r²SCAN predicts that the 121Sb Mössbauer effect in Hf6RhSb2 (space group P-62m) has an isomer shift against InSb (Sb) of 2.35 mm/s, a quadrupole coupling (Sb) of 1.00 mm/s, a field gradient Vzz (Sb) of -2.27 ×10²¹ V/m² and a field gradient's asymmetry (Sb) of 0.00. r²SCAN+rVV10 gives the 121Sb Mössbauer effect in CsTl2SbCl6 (space group R3) an isomer shift against InSb (Sb) of -9.76 mm/s, a quadrupole coupling (Sb) of 2.48 mm/s, a field gradient Vzz (Sb) of -5.66 ×10²¹ V/m² and a field gradient's asymmetry (Sb) of 0.00. r²SCAN predicts that the 121Sb Mössbauer effect in Dy5Ni2Sb (space group I4/mcm) has an isomer shift against InSb (Sb) of 1.79 mm/s, a quadrupole coupling (Sb) of -0.13 mm/s, a field gradient Vzz (Sb) of 0.30 ×10²¹ V/m² and a field gradient's asymmetry (Sb) of 0.00. r²SCAN+rVV10 predicts that the 121Sb Mössbauer spectrum of Fr3InSb2 (space group Ibam) has an isomer shift against InSb (Sb) of 0.23 mm/s, a quadrupole coupling (Sb) of 11.13 mm/s, a field gradient Vzz (Sb) of -25.4 ×10²¹ V/m² and a field gradient's asymmetry (Sb) of 0.25. r²SCAN gives the 121Sb Mössbauer effect in Hf3Zr2Sb2 (space group C2/m) an isomer shift against InSb (Sb) of 2.19 mm/s, a quadrupole coupling (Sb) of -3.60 mm/s, a field gradient Vzz (Sb) of 8.20 ×10²¹ V/m² and a field gradient's asymmetry (Sb) of 0.47. r²SCAN gives the 121Sb Mössbauer effect in Ni9Ge2Sb (space group P4/mmm) an isomer shift against InSb (Sb) of 2.87 mm/s, a quadrupole coupling (Sb) of -1.42 mm/s, a field gradient Vzz (Sb) of 3.25 ×10²¹ V/m² and a field gradient's asymmetry (Sb) of 0.00. r²SCAN predicts that the 121Sb Mössbauer effect in SrMnSbO6 (space group P312) has an isomer shift against InSb (Sb) of 7.72 mm/s, a quadrupole coupling (Sb) of -1.55 mm/s, a field gradient Vzz (Sb) of 3.54 ×10²¹ V/m² and a field gradient's asymmetry (Sb) of 0.00. r²SCAN+rVV10 predicts that the 121Sb Mössbauer spectrum of La10Sb3Te3 (space group P-62m) has an isomer shift against InSb (Sb) of 1.34 mm/s, a quadrupole coupling (Sb) of -2.09 mm/s, a field gradient Vzz (Sb) of 4.76 ×10²¹ V/m² and a field gradient's asymmetry (Sb) of 0.75.